Simulation summary

Compound; Symmetry; Method; Result
monoclinic Cd₃Hg₃TeS₃Se₂; Cm; SevenNet-l3i5 (machine-learned potential); lowest optical phonon at the zone centre (negative if imaginary) 19.18 cm⁻¹
trigonal NiAu₂In₃; P3m1; SevenNet-l3i5 (machine-learned potential); lowest optical phonon at the zone centre (negative if imaginary) 24.84 cm⁻¹
monoclinic LaIn₂BiSe₄; P2/m; GGA-PBEsol; "lowest optical phonon at the zone centre (negative if imaginary) 31.82 cm⁻¹; reflectance at 589 nm 48.18 %; refractive index at 589 nm 4.089; extinction coefficient at 589 nm 2.380; refractive index at 193 nm 0.915; extinction coefficient at 193 nm 1.889"
LiHfIrGe; F-43m; GGA-PBEsol; "lowest optical phonon at the zone centre (negative if imaginary) 165.5 cm⁻¹; mean electronic relative permittivity 16.63; long-wavelength refractive index (mean over directions) 4.078; birefringence (extraordinary less ordinary index) 0.000"
cubic TiMo₁₅; Pm3̄m; PET-OMAD-S (machine-learned potential); lowest optical phonon at the zone centre (negative if imaginary) 147.4 cm⁻¹
orthorhombic ordered Cs₀.₅Na₀.₅BiTi₂O₆; Amm2; SevenNet-0 (machine-learned potential); lowest optical phonon at the zone centre (negative if imaginary) 35.69 cm⁻¹
hexagonal ScCdGa; P6̄m2; GGA-PBEsol; "lowest optical phonon at the zone centre (negative if imaginary) 61.37 cm⁻¹; reflectance at 589 nm 48.18 %; refractive index at 589 nm 3.215; extinction coefficient at 589 nm 2.655; refractive index at 193 nm 0.709; extinction coefficient at 193 nm 2.087"
tetragonal MnFe₂MgN; P4/mmm; SOGGA; lowest optical phonon at the zone centre (negative if imaginary) 174.3 cm⁻¹